r2SCAN meta-GGA gives Al1 B4 Gd1 (space group Cmmm) a modulus of rigidity of 158.9 GPa and a Young's modulus of 368 GPa.
r2SCAN meta-GGA gives MgMnSe2 (space group P-4m2) a modulus of rigidity of 16 GPa and a Young's modulus of 44 GPa.
r2SCAN meta-GGA gives Fe1 Ge3 La1 (space group I4mm) a modulus of rigidity of 51.6 GPa and a Young's modulus of 129 GPa.
r2SCAN meta-GGA gives Mg6Sn2Si (space group Immm) a modulus of rigidity of 40 GPa and a Young's modulus of 94 GPa.
r2SCAN meta-GGA gives Li1 Se2 Y1 (space group R-3m) a modulus of rigidity of 27 GPa and a Young's modulus of 67 GPa.
r2SCAN meta-GGA predicts that Gd2Ru6BC (space group Fm-3m) has a modulus of rigidity of 112 GPa and a Young's modulus of 287 GPa.
DFT (PBE) predicts that Ag2 Cu1 Mg3 Pr3 (space group P-62m) has a modulus of rigidity of 14 GPa and a Young's modulus of 39 GPa.
r2SCAN meta-GGA predicts that Sc3Zr6In (space group P21/m) has a modulus of rigidity of 42 GPa and a Young's modulus of 109 GPa.